Q: What does PET-OMat-S+D3(BJ) (machine-learned potential) give for NbCsRb2O4 (space group I-42m) (applied [001]–[100] shear of +3%)?
A: The E_strained − E_unstrained is 0.907 meV/atom and the shearing stress is 0.387 GPa.

Task: estimate the PET-OMat-S (machine-learned potential) result for EuNiSn3 (space group I4mm) (+0.8% biaxial strain in the (001) plane).
Answer: E_strained − E_unstrained 0.921 meV/atom and average in-plane stress (σ_xx + σ_yy)/2 (tensile > 0) 0.770 GPa